Relaxed structures from a DFT study of atomic H adsorbed on Al-terminated RuAl(100) precovered with 5.6 I per nm²

They can include metastable forms and reference structures, such as a clean host or a free molecule. Learned potentials proposed many of the starting structures, and made any amorphous part.

A slab (Al48HI6Ru36), relaxed in rev-vdW-DF2 with the first 48 atoms held:
91
Lattice="10.7907 0 0 -4.1503 9.9606 0 0 0 25" pbc="T T F"
Al 0 0 6
Al 4.15 0.83 6
Al 8.3 1.66 6
Al 1.66 2.49 6
Al 5.81 3.32 6
Al -0.83 4.15 6
Al 3.32 4.98 6
Al 7.471 5.81 6
Al 0.83 6.64 6
Al 4.98 7.471 6
Al -1.66 8.3 6
Al 2.49 9.131 6
Ru 2.075 0.415 7.496
Ru 6.225 1.245 7.496
Ru -0.415 2.075 7.496
Ru 3.735 2.905 7.496
Ru 7.886 3.735 7.496
Ru 1.245 4.565 7.496
Ru 5.395 5.395 7.496
Ru -1.245 6.225 7.496
Ru 2.905 7.056 7.496
Ru 7.055 7.886 7.496
Ru 0.415 8.716 7.496
Ru 4.565 9.546 7.496
Al 0 0 8.993
Al 4.15 0.83 8.993
Al 8.3 1.66 8.993
Al 1.66 2.49 8.993
Al 5.81 3.32 8.993
Al -0.83 4.15 8.993
Al 3.32 4.98 8.993
Al 7.471 5.81 8.993
Al 0.83 6.64 8.993
Al 4.98 7.471 8.993
Al -1.66 8.3 8.993
Al 2.49 9.131 8.993
Ru 2.075 0.415 10.489
Ru 6.225 1.245 10.489
Ru -0.415 2.075 10.489
Ru 3.735 2.905 10.489
Ru 7.886 3.735 10.489
Ru 1.245 4.565 10.489
Ru 5.395 5.395 10.489
Ru -1.245 6.225 10.489
Ru 2.905 7.056 10.489
Ru 7.055 7.886 10.489
Ru 0.415 8.716 10.489
Ru 4.565 9.546 10.489
Al 3.325 4.988 11.936
Al 4.173 0.786 12.024
Al 8.28 1.666 11.992
Al 1.674 2.462 11.961
Al 5.851 3.303 11.989
Al -0.838 4.166 11.966
Al 7.465 5.816 11.984
Al 0.792 6.67 12
Al 4.987 7.471 11.969
Al -1.643 8.303 12.019
Al 2.443 9.156 12.014
Al -4.14 9.954 11.979
Ru 3.772 2.921 13.444
Ru 2.059 0.397 13.522
Ru -0.391 2.103 13.489
Ru 7.925 3.735 13.519
Ru 1.255 4.529 13.451
Ru 5.389 5.404 13.489
Ru -1.287 6.23 13.524
Ru 2.876 7.052 13.462
Ru 4.573 9.552 13.457
Ru 7.023 7.88 13.564
Ru 6.231 1.255 13.653
Ru 0.404 8.7 13.806
Al 3.319 4.981 14.729
Al 10.755 0.036 14.892
Al 4.092 0.938 14.927
Al 8.349 1.653 14.909
Al 1.714 2.471 14.851
Al 5.859 3.367 14.91
Al -0.803 4.184 14.886
Al 7.442 5.777 14.92
Al 0.81 6.504 14.893
Al 4.932 7.482 14.867
Al 2.609 9.117 14.919
Al -1.775 8.285 15.009
H 0.411 8.669 15.465
I 9.618 1.265 17.298
I 3.071 2.042 17.29
I 6.57 4.526 17.321
I 0.243 5.235 17.287
I 3.561 7.895 17.294
I -2.292 8.256 17.56

A slab (Al48HI6Ru36), relaxed in rev-vdW-DF2 with the first 48 atoms held:
91
Lattice="10.7907 0 0 -4.1503 9.9606 0 0 0 25" pbc="T T F"
Al 0 0 6
Al 4.15 0.83 6
Al 8.3 1.66 6
Al 1.66 2.49 6
Al 5.81 3.32 6
Al -0.83 4.15 6
Al 3.32 4.98 6
Al 7.471 5.81 6
Al 0.83 6.64 6
Al 4.98 7.471 6
Al -1.66 8.3 6
Al 2.49 9.131 6
Ru 2.075 0.415 7.496
Ru 6.225 1.245 7.496
Ru -0.415 2.075 7.496
Ru 3.735 2.905 7.496
Ru 7.886 3.735 7.496
Ru 1.245 4.565 7.496
Ru 5.395 5.395 7.496
Ru -1.245 6.225 7.496
Ru 2.905 7.056 7.496
Ru 7.055 7.886 7.496
Ru 0.415 8.716 7.496
Ru 4.565 9.546 7.496
Al 0 0 8.993
Al 4.15 0.83 8.993
Al 8.3 1.66 8.993
Al 1.66 2.49 8.993
Al 5.81 3.32 8.993
Al -0.83 4.15 8.993
Al 3.32 4.98 8.993
Al 7.471 5.81 8.993
Al 0.83 6.64 8.993
Al 4.98 7.471 8.993
Al -1.66 8.3 8.993
Al 2.49 9.131 8.993
Ru 2.075 0.415 10.489
Ru 6.225 1.245 10.489
Ru -0.415 2.075 10.489
Ru 3.735 2.905 10.489
Ru 7.886 3.735 10.489
Ru 1.245 4.565 10.489
Ru 5.395 5.395 10.489
Ru -1.245 6.225 10.489
Ru 2.905 7.056 10.489
Ru 7.055 7.886 10.489
Ru 0.415 8.716 10.489
Ru 4.565 9.546 10.489
Al 10.765 0.004 11.985
Al 4.174 0.809 11.971
Al 8.332 1.65 11.997
Al 1.648 2.508 11.956
Al 5.826 3.303 11.96
Al -0.861 4.162 11.996
Al 3.3 4.989 11.957
Al 7.496 5.805 11.99
Al 0.804 6.678 12.005
Al 4.963 7.49 11.986
Al -1.634 8.285 12.001
Al 2.497 9.106 12.005
Ru 3.735 2.917 13.434
Ru 2.082 0.457 13.47
Ru 6.284 1.216 13.498
Ru -0.375 2.079 13.519
Ru 7.85 3.731 13.52
Ru 1.199 4.59 13.484
Ru 5.374 5.366 13.473
Ru 2.92 7.018 13.52
Ru 7.043 7.882 13.451
Ru 0.399 8.757 13.633
Ru -1.243 6.221 13.672
Ru 4.572 9.547 13.662
Al 4.164 0.95 14.845
Al 5.786 3.28 14.848
Al 8.363 1.714 14.927
Al 1.688 2.543 14.861
Al -0.883 4.099 14.926
Al 3.289 4.929 14.857
Al 7.411 5.82 14.893
Al 0.882 6.644 14.936
Al 5.024 7.416 14.891
Al -1.772 8.33 14.885
Al 2.527 9.052 14.946
Al -4.093 9.948 14.885
H 0.251 8.89 15.277
I 5.287 1.8 17.226
I 2.203 3.903 17.25
I 5.993 6.261 17.296
I -2.577 9.437 17.294
I 9.133 2.889 17.358
I 1.807 7.819 17.373

A slab (Al48HI6Ru36), relaxed in rev-vdW-DF2 with the first 48 atoms held:
91
Lattice="10.7907 0 0 -4.1503 9.9606 0 0 0 25" pbc="T T F"
Al 0 0 6
Al 4.15 0.83 6
Al 8.3 1.66 6
Al 1.66 2.49 6
Al 5.81 3.32 6
Al -0.83 4.15 6
Al 3.32 4.98 6
Al 7.471 5.81 6
Al 0.83 6.64 6
Al 4.98 7.471 6
Al -1.66 8.3 6
Al 2.49 9.131 6
Ru 2.075 0.415 7.496
Ru 6.225 1.245 7.496
Ru -0.415 2.075 7.496
Ru 3.735 2.905 7.496
Ru 7.886 3.735 7.496
Ru 1.245 4.565 7.496
Ru 5.395 5.395 7.496
Ru -1.245 6.225 7.496
Ru 2.905 7.056 7.496
Ru 7.055 7.886 7.496
Ru 0.415 8.716 7.496
Ru 4.565 9.546 7.496
Al 0 0 8.993
Al 4.15 0.83 8.993
Al 8.3 1.66 8.993
Al 1.66 2.49 8.993
Al 5.81 3.32 8.993
Al -0.83 4.15 8.993
Al 3.32 4.98 8.993
Al 7.471 5.81 8.993
Al 0.83 6.64 8.993
Al 4.98 7.471 8.993
Al -1.66 8.3 8.993
Al 2.49 9.131 8.993
Ru 2.075 0.415 10.489
Ru 6.225 1.245 10.489
Ru -0.415 2.075 10.489
Ru 3.735 2.905 10.489
Ru 7.886 3.735 10.489
Ru 1.245 4.565 10.489
Ru 5.395 5.395 10.489
Ru -1.245 6.225 10.489
Ru 2.905 7.056 10.489
Ru 7.055 7.886 10.489
Ru 0.415 8.716 10.489
Ru 4.565 9.546 10.489
Al 4.114 0.857 12.017
Al 8.274 1.675 11.964
Al 1.688 2.478 12.018
Al 5.783 3.333 12.018
Al -0.804 4.135 11.964
Al 3.357 4.953 12.017
Al 7.451 5.813 11.97
Al 0.845 6.651 11.96
Al 4.981 7.459 11.981
Al -1.66 8.312 11.982
Al 2.476 9.12 11.96
Al -4.131 9.958 11.97
Ru 6.2 1.236 13.496
Ru -0.457 2.037 13.484
Ru 7.927 3.773 13.484
Ru 1.27 4.574 13.496
Ru -1.236 6.194 13.468
Ru 2.937 7.058 13.517
Ru 7.055 7.886 13.475
Ru 0.384 8.713 13.517
Ru 4.556 9.577 13.468
Ru 2.048 0.397 13.59
Ru 5.422 5.413 13.59
Ru 3.735 2.905 13.752
Al 0.843 6.644 14.761
Al 2.478 9.127 14.761
Al 8.245 1.702 14.872
Al 1.547 2.48 14.912
Al 5.923 3.33 14.913
Al -0.774 4.108 14.872
Al 7.496 5.846 14.903
Al 5.007 7.519 14.907
Al -1.687 8.252 14.906
Al 6.615 9.925 14.903
Al 4.136 0.743 15.004
Al 3.335 5.068 15.004
H 3.734 2.906 15.407
I 7.112 2.65 17.288
I 0.359 3.16 17.288
I -2.185 6.713 17.275
I 5.506 9.058 17.276
I 3.843 0.437 17.567
I 3.627 5.374 17.567

A slab (Al48HI6Ru36), relaxed in rev-vdW-DF2 with the first 48 atoms held:
91
Lattice="10.7907 0 0 -4.1503 9.9606 0 0 0 25" pbc="T T F"
Al 0 0 6
Al 4.15 0.83 6
Al 8.3 1.66 6
Al 1.66 2.49 6
Al 5.81 3.32 6
Al -0.83 4.15 6
Al 3.32 4.98 6
Al 7.471 5.81 6
Al 0.83 6.64 6
Al 4.98 7.471 6
Al -1.66 8.3 6
Al 2.49 9.131 6
Ru 2.075 0.415 7.496
Ru 6.225 1.245 7.496
Ru -0.415 2.075 7.496
Ru 3.735 2.905 7.496
Ru 7.886 3.735 7.496
Ru 1.245 4.565 7.496
Ru 5.395 5.395 7.496
Ru -1.245 6.225 7.496
Ru 2.905 7.056 7.496
Ru 7.055 7.886 7.496
Ru 0.415 8.716 7.496
Ru 4.565 9.546 7.496
Al 0 0 8.993
Al 4.15 0.83 8.993
Al 8.3 1.66 8.993
Al 1.66 2.49 8.993
Al 5.81 3.32 8.993
Al -0.83 4.15 8.993
Al 3.32 4.98 8.993
Al 7.471 5.81 8.993
Al 0.83 6.64 8.993
Al 4.98 7.471 8.993
Al -1.66 8.3 8.993
Al 2.49 9.131 8.993
Ru 2.075 0.415 10.489
Ru 6.225 1.245 10.489
Ru -0.415 2.075 10.489
Ru 3.735 2.905 10.489
Ru 7.886 3.735 10.489
Ru 1.245 4.565 10.489
Ru 5.395 5.395 10.489
Ru -1.245 6.225 10.489
Ru 2.905 7.056 10.489
Ru 7.055 7.886 10.489
Ru 0.415 8.716 10.489
Ru 4.565 9.546 10.489
Al 4.15 0.836 11.975
Al 8.282 1.644 11.977
Al 1.654 2.494 11.976
Al 5.785 3.336 11.996
Al -0.849 4.164 11.981
Al 3.323 4.977 12.007
Al 7.465 5.816 12.013
Al 0.854 6.626 11.98
Al 5.015 7.451 11.999
Al -1.669 8.301 11.981
Al 2.504 9.146 11.977
Al -4.141 9.953 11.979
Ru 2.084 0.424 13.466
Ru 6.185 1.264 13.506
Ru -0.461 2.095 13.496
Ru 7.857 3.697 13.523
Ru 1.223 4.536 13.516
Ru -1.215 6.259 13.499
Ru 2.944 7.089 13.505
Ru 0.449 8.695 13.492
Ru 4.608 9.516 13.493
Ru 3.702 2.897 13.56
Ru 5.39 5.394 13.556
Ru 7.071 7.897 13.597
Al 0.039 0.053 14.879
Al 4.127 0.787 14.896
Al 8.252 1.597 14.886
Al 1.618 2.461 14.9
Al -0.884 4.197 14.89
Al 3.292 5.009 14.926
Al 7.504 5.787 14.9
Al 0.887 6.613 14.888
Al -1.632 8.338 14.898
Al 2.534 9.176 14.876
Al 5.763 3.334 14.974
Al 5.024 7.437 15.076
H 5.063 7.39 16.681
I 7.59 0.301 17.263
I 0.605 1.649 17.289
I -2.059 5.062 17.291
I 1.981 5.932 17.286
I -0.594 9.22 17.273
I 5.066 3.356 17.49
